DFT results

r2SCAN predicts that ordered Sr$_{0.5}$Ca$_{0.5}$Pd (#123) has an interband ε2 (3 eV) of 5.9 and an interband ε2 (5 eV) of 3.9.
r2SCAN predicts that La2Pd4Ga3Sb (P-4m2) has an interband ε2 (0.5 eV) of 75, an interband ε2 (0.75 eV) of 57, an interband ε2 (1 eV) of 36, an interband ε2 (1.25 eV) of 29, an interband ε2 (1.5 eV) of 21 and an interband ε2 (2 eV) of 15.
r2SCAN gives Al$_4$Pt$_4$Ca$_3$ (#217) an interband ε2 (3 eV) of 8.7 and an interband ε2 (5 eV) of 4.7.
r2SCAN predicts that CuLaSi$_3$ (#65) has an interband ε2 (0.5 eV) of 77, an interband ε2 (0.75 eV) of 50, an interband ε2 (1 eV) of 33, an interband ε2 (1.25 eV) of 25, an interband ε2 (1.5 eV) of 24 and an interband ε2 (2 eV) of 18.
r2SCAN gives Rh$_4$Pd$_3$SrO$_{12}$ (#204) an interband ε2 (0.5 eV) of 25, an interband ε2 (0.75 eV) of 9.8, an interband ε2 (1 eV) of 4.6, an interband ε2 (1.25 eV) of 2.7, an interband ε2 (1.5 eV) of 4.8 and an interband ε2 (2 eV) of 7.0.
r2SCAN+rVV10 predicts that Y$_8$As$_3$TeSe$_4$ (#166) has an interband ε2 (0.5 eV) of 30, an interband ε2 (0.75 eV) of 22, an interband ε2 (1 eV) of 8.9, an interband ε2 (1.25 eV) of 4.0, an interband ε2 (1.5 eV) of 2.6 and an interband ε2 (2 eV) of 1.6.
r2SCAN gives Co$_2$MnMgC (#123) an interband ε2 (0.5 eV) of 30, an interband ε2 (0.75 eV) of 27, an interband ε2 (1 eV) of 21, an interband ε2 (1.25 eV) of 22, an interband ε2 (1.5 eV) of 18 and an interband ε2 (2 eV) of 19.
r2SCAN gives Sn$_4$Au$_3$CuSr$_2$ (#115) an interband ε2 (0.5 eV) of 59, an interband ε2 (0.75 eV) of 28, an interband ε2 (1 eV) of 17, an interband ε2 (1.25 eV) of 25, an interband ε2 (1.5 eV) of 14 and an interband ε2 (2 eV) of 10.
r2SCAN predicts that AgPdSr (#63) has an interband ε2 (3 eV) of 6.9 and an interband ε2 (5 eV) of 3.7.
r2SCAN predicts that Mo$_5$Nb$_2$Ti$_5$ (#12) has an interband ε2 (0.5 eV) of 145, an interband ε2 (0.75 eV) of 81, an interband ε2 (1 eV) of 54, an interband ε2 (1.25 eV) of 40, an interband ε2 (1.5 eV) of 32 and an interband ε2 (2 eV) of 25.
r2SCAN gives Al$_2$Zn$_2$Pd$_3$ (#166) an interband ε2 (3 eV) of 4.6 and an interband ε2 (5 eV) of 6.8.
r2SCAN+rVV10 gives Bi$_3$AgPt$_4$Ba$_2$ (#115) an interband ε2 (0.5 eV) of 39, an interband ε2 (0.75 eV) of 29, an interband ε2 (1 eV) of 15, an interband ε2 (1.25 eV) of 13, an interband ε2 (1.5 eV) of 13 and an interband ε2 (2 eV) of 18.
r2SCAN predicts that Ga$_5$CoSr (#123) has an interband ε2 (3 eV) of 15 and an interband ε2 (5 eV) of 5.2.
r2SCAN predicts that Ru$_2$NiScB (#123) has an interband ε2 (3 eV) of 21 and an interband ε2 (5 eV) of 9.2.
r2SCAN gives CuTi$_2$ (#139) an interband ε2 (3 eV) of 11 and an interband ε2 (5 eV) of 7.0.
r2SCAN gives Au$_5$Ag$_2$Ba$_4$ (#10) an interband ε2 (3 eV) of 5.7 and an interband ε2 (5 eV) of 5.2.